Simulation summary

[PBEsol on r2SCAN+rVV10 geometries] unsupported 2-cation-layer ZrO2 (001) slab cleaved from the centrosymmetric orthorhombic Pbcn phase, orientation given in the axes of a 5.0 × 5.6 × 5.2 Å cell, both faces clean (remark: not checked against measurements): E_rel of the parent crystal (reference: bulk monoclinic P21/c) = 159.5 meV per cation
[r2SCAN on r2SCAN+rVV10 geometries] substrate-free Hf0.5Zr0.5O2 film with a thickness of 8 cation layers, cut parallel to the (011) plane of the polar Pca21 crystal, c as the polar axis, Hf layers alternating with Zr layers, each surface carrying 3 adsorbed HCl per 37 Å² (remark: not checked against measurements): E_rel of the parent crystal (reference: bulk monoclinic P21/c) = 54.6 meV per cation